Computed values

| Crystal | System | Method | Remark | Equilibrium charge state for E<sub>F</sub> = E<sub>VBM</sub> of 4H-SiC [e] | Lowest-formation-energy charge state at the 4H-SiC conduction band minimum [e] |
|---|---|---|---|---|---|
| interstitial C near the interface of SiO2 on 4H-SiC(11-20) | 4.6 Å into the amorphous SiO2 from interface 2, bonded to 1 O + 1 Si at charge +2, bonded to 1 O + 2 Si at charge -2 | TASK | one site in one model; shallow levels aren't counted; includes a wider rearrangement of the stack; its rebonding leaves an atom further out short of a bond | 2 | 0.00 |